Calculated properties

Task: estimate the TPSS result for ordered Sc₂Hf₀.₅Zr₀.₅N₂ (C2/m) (remark: doubtful: it includes the strain energy of another functional's geometry).
Answer: E_mix (ref. Sc₂ZrN₂ and Sc₂HfN₂, both Immm) -0.087 meV/atom